Calculated properties

[DFT-PBEsol] tetragonal ordered Si1.5Ge0.5C in #119, (100) surface plane, 6.5 Å film: near-Fermi-level density of states (DOS, window half-width ≈ 0.2 eV) = 0.206 states/eV per atom
[PBE+D3(BJ)] monoclinic SnGeS2Se2 in #6, sheet, 3 layers (remark: doubtful): electron affinity χ = 5.39 eV
[DFT-PBEsol] ilmenite-type MnNiO3 in #148, (0001) surface plane, 4.6 Å film (remark: not the ground state; doubtful: it includes the strain energy of another functional's geometry): E_surf = 1.01 J m-2
[DFT-PBE] In3PSb2 in Imm2, (010) surface, 20.1 Å film: ionization energy = 4.54 eV
[MS2] trigonal SnGe4C in #156, Sb substituting for Sn, 1 in 4: near-Fermi-level density of states (DOS, window half-width ≈ 0.4 eV) = 0.186 states/eV per atom
[PET-MAD-S 1.6 (machine-learned potential)] rhombohedral ZnSiN2 in #160: GH = 98.30 GPa, aggregate Young's modulus Y (VRH) = 250.7 GPa, stiffness matrix element C11 = 347.9 GPa, stiffness matrix element C12 = 112.5 GPa, stiffness matrix element C13 = 95.40 GPa, stiffness matrix element C33 = 369.7 GPa
[DFT (r2SCAN)] HfSn2S6, sheet: computed band-gap energy = 1.44 eV
[DFT (LDA)] hexagonal Ti4AlGeC2 in #187, neutral Al antisite on the Ge site, under -1.2% of biaxial strain in the (0001) plane (on the ordered crystal's own axes), 32-atom cell, from the pure elements (remark: doubtful: it includes the strain energy of another functional's geometry): defect formation enthalpy ΔHf = 0.44 eV
[DFT-PBE] tetragonal GeO2 in #96, (001) surface plane, 7.3 Å film: ionization energy = 8.07 eV
[PET-MAD-S 1.6 (machine-learned potential)] orthorhombic YScIn2N4 in #25: B0 = 182 GPa
[r2SCAN+SOC] RuCuAl4 in I422, (100) surface, 5.9 Å film: electron work function = 4.12 eV
[DFT-PBEsol] orthorhombic Ti2CuAl in #65, neutral Cu vacancy defect, 32-atom cell: near-Fermi-level density of states (DOS, window half-width ≈ 0.4 eV) = 1.025 states/eV per atom
[r2SCAN+rVV10] AlGa2N3 in Fmm2: mean atomic volume = 12.4 Å^3/atom
[MACE-MPA-0+D3(BJ) (machine-learned potential)] monoclinic HfPtS2Se2 in #6: lowest optical-branch frequency at the BZ center (negative for an imaginary mode) = 70.81 cm-1
[DFT-PBEsol] orthorhombic Ca2AuAs in #71, Na substituting for Ca, under -3% of biaxial strain in the (110) plane (on the ordered crystal's own axes), 12.5% Na: lattice constant a = 4.904 Å, length of lattice vector b = 5.138 Å, c lattice constant = 6.936 Å, average distance from the dopant site to its 14 nearest neighbors = 3.266 Å, volume change per atom = -0.301 %
[DFT (r2SCAN)] monoclinic LaYNb2O8 in #5, neutral Nb vacancy defect (site 2 of 2), 24-atom cell, from the pure elements: defect formation enthalpy ΔHf = 13.88 eV